As2 Ba1 Mn1 O8 (space group C2/m) was studied in HSE06 hybrid DFT (remark: not the ground state), where its computed widest gap near the Fermi level equals 3.217 eV, its computed gap between filled and empty levels equals 3.217 eV and its largest spin moment on one atom equals 2.700 μB.